With r2SCAN+rVV10, we obtain for monoclinic In5LuP6S24 (space group C2, no. 5) (NSP calculation) a bulk modulus B0 of 27 GPa.
When AgBr (Fm-3m) is measured, the electron mass is 0.287 m_e. With r2SCAN+rVV10, we obtain for orthorhombic silver(I) bromide (AgBr) (space group Cmcm, no. 63) an effective mass of electrons of 0.22 m_0.